DFT results

scalar-relativistic r2SCAN run on Li–Cd pair (neutral atoms, isolated), for the lowest-energy unrestricted determinant found finished: net number of unpaired spins (0.1 Å apart) = 3, net number of unpaired spins (0.125 Å apart) = 3, net number of unpaired spins (0.15 Å apart) = 3, net number of unpaired spins (0.2 Å apart) = 3, net number of unpaired spins (0.25 Å apart) = 1, net number of unpaired spins (0.3 Å apart) = 1
r2SCAN run on interstitial Al in amorphous InGaZnO4, charge state q = +3, electron chemical potential at midgap, average over the cells' most stable sites (remark: not checked against measurements; a learned potential made the glass) finished: solution energy (against bulk Al) = -6.65 eV, solution energy (against a free Al atom) = -10.24 eV